Cs₂SnCl₆ (#164), neutral Cl monovacancy (VCl), 27-atom cell, from the pure elements by PET-OMat-S (machine-learned potential) → formation energy 2.10 eV
Tl₂PdFBr₃ (#38), S dopant on a Br site (SBr) (site 1 of 2), 1 in 12 by HSE06 → net spin moment of the cell 1 μB
Ba₂V₂Ni₂AsP₃ (#5) by PBEsol → net magnetic moment 0.19 μB per atom
PdAg₅Sn₂ (#156), Li dopant on an Ag site (LiAg) (site 3 of 5), 20% Li by PBEsol+DMFT → largest lasting moment of a d shell in the paramagnet 0.010 μB, largest instantaneous moment of a d shell 0.639 μB
Zr₂Ge, (100)-oriented film, about 10 Å thick, with Sc for the outermost Zr by HISS → work function 3.43 eV
(010) ZrTaC₂ surface (#12), 4.8 Å film by r2SCAN → work function 3.65 eV
(110) MgZrZn₂ surface (#225), 20.7 Å film by PET-MAD-S 1.6 (machine-learned potential) → surface energy 1.27 J/m²
Mg₂Pb₂Se₃Te (#1), neutral Mg on the Pb site (MgPb) (next to 5 Se and 1 Te), 32-atom cell by r2SCAN → mean outward shift of the defect site's first shell of neighbours -0.194 Å, largest shift of a host atom 0.261 Å
MgYCu₄ (#216), neutral Y on the Mg site (YMg), 24-atom cell by r2SCAN → density of states within about 0.4 eV of the Fermi level 0.508 states/eV per atom
(112̄0) MgV₄GaC₂ surface (#187), 7.3 Å film by r²SCAN+D3(BJ)-ATM → surface energy 2.91 J/m²
CaBi2O4 (Fdd2), (110) surface, 8.2 Å film by PBEsol → electron affinity 2.17 eV
Pb₂SnS₂Te (#164) by PBEsol (remark: without LO-TO splitting) → highest zone-center phonon frequency 216 cm⁻¹